Computed values

crystal & symmetry & system & theory & remark & result \\
\hline
γ-gallium selenide & R3m, #160 & Bi-on-Se substitution (site 1 of 2), 1-in-14 doping, with +2% equibiaxial strain parallel to (0001) & vdW-DF & doubtful: it includes the strain energy of another functional's geometry & substitution energy 2.4 eV \\
monoclinic RhCo(100) slab & C2/m, #12 & 16.6 Å slab & DFT (LDA) & - & density of states within about 0.2 eV of the Fermi level 1.515 states/eV per atom; spin polarisation near the Fermi level 2.20 %; largest spin moment on one atom 1.773 μB \\